Calculated properties

monoclinic AuZnPt4 [Pm, #6] by GGA-PBEsol → lattice parameter a 4.759 Å, length of lattice vector b 4.617 Å, cell length c 4.763 Å, calculated density 19.09 g/cm^3, mean distance to the closest neighbouring atom 2.735 Å, mean separation ⟨d⟩ between zinc and its 12 closest neighbors 2.775 Å